Computed values

WC gives TiZnIn2 in P4/mmm (remark: doubtful: differences from other cells or methods may come from unequal k-meshes, smearings or other settings) a B$_0$ of 98 GPa.
PET-MAD-S 1.6 (machine-learned potential) predicts that InKO$_2$ in P$\bar{3}$m1, no. 164 has a B$_0$ of 95 GPa.
PBEsol gives Cs$_2$NbRbSe$_3$Te in Cm, no. 8 a B$_0$ of 13 GPa.
PBEsol predicts that AgZr2Sn in I4/mmm has a B$_0$ of 118 GPa.
PET-OMAD-S (machine-learned potential) predicts that Li3YP2 in P-3m1 has a B$_0$ of 63 GPa.
PET-OMat-S (machine-learned potential) predicts that Ag$_4$S$_2$Te$_2$Ti in C2, no. 5 has a B$_0$ of 38 GPa.
PBEsol predicts that BaCu2In in Pmma has a B$_0$ of 46 GPa.
PET-OMAD-S+D3(BJ) (machine-learned potential) predicts that Mg6ZrTe8 in Fm-3m has a B$_0$ of 49 GPa.